At the PBEsol level, the band of the O-H stretch of weakly hydrogen-bonded OH bonded to Si (3 modes per cell) at the reacting site before the step O-HfBr3* + H2O → O-HfBr2(OH)* + HBr (earlier: HfBr4 binds at O-H and loses Br as HBr) on α-cristobalite SiO2(101) with 4.9 single silanols per nm² (1.6 nm² cell) shows a mean internuclear distance r of the bonds taking part in the stretch of 0.979 Å.